DFT results

BaCaVF₆ in P3̄1c by r²SCAN+U and HSE06 → strongest infrared line 349 cm-1, strongest infrared line's intensity 835 km/mol, total infrared intensity 2099 km/mol, highest polar longitudinal frequency 487 cm-1
ZnNiCr₄S₈ in F4̄3m by r²SCAN and HSE06 → strongest infrared line 315 cm-1, strongest infrared line's intensity 2236 km/mol, total infrared intensity 4177 km/mol, highest polar longitudinal frequency 388 cm-1
In4Sn3O12 in P1 by r²SCAN → strongest infrared line 414 cm-1, strongest infrared line's intensity 1751 km/mol, total infrared intensity 13275 km/mol, highest polar longitudinal frequency 716 cm-1
CaGe₂F₆ in C2/c by r²SCAN → strongest infrared line 455 cm-1, strongest infrared line's intensity 607 km/mol, total infrared intensity 2536 km/mol, highest polar longitudinal frequency 607 cm-1
Ba2Ni(OH)6 in P21/c by r²SCAN+U and HSE06 → strongest infrared line 646 cm-1, strongest infrared line's intensity 461 km/mol, total infrared intensity 5843 km/mol, highest polar longitudinal frequency 3738 cm-1
Ag2PdF5 in Immm by r²SCAN and HSE06 → strongest infrared line 523 cm-1, strongest infrared line's intensity 500 km/mol, total infrared intensity 1612 km/mol, highest polar longitudinal frequency 568 cm-1
Zn₅In₂Te₈ in I4̄m2 by r²SCAN+rVV10 and r²SCAN → strongest infrared line 154 cm-1, strongest infrared line's intensity 351 km/mol, total infrared intensity 2022 km/mol, highest polar longitudinal frequency 215 cm-1
Mn(SeO₃)₂ in P2₁/c by r²SCAN+U and HSE06 → strongest infrared line 627 cm-1, strongest infrared line's intensity 1591 km/mol, total infrared intensity 9281 km/mol, highest polar longitudinal frequency 824 cm-1
BaAl₂Te₄ in I422 by r²SCAN+rVV10 and r²SCAN → strongest infrared line 286 cm-1, strongest infrared line's intensity 945 km/mol, total infrared intensity 1823 km/mol, highest polar longitudinal frequency 331 cm-1
Tl₂TiF₆ in P3̄m1 by r²SCAN → strongest infrared line 543 cm-1, strongest infrared line's intensity 1955 km/mol, total infrared intensity 3646 km/mol, highest polar longitudinal frequency 642 cm-1
SrMnSbF in P4/nmm by PBEsol+U → strongest infrared line 206 cm-1, strongest infrared line's intensity 360 km/mol, total infrared intensity 1099 km/mol, highest polar longitudinal frequency 328 cm-1
LiInMo₃O₈ in P3m1 by r²SCAN+U → strongest infrared line 469 cm-1, strongest infrared line's intensity 1736 km/mol, total infrared intensity 10502 km/mol, highest polar longitudinal frequency 843 cm-1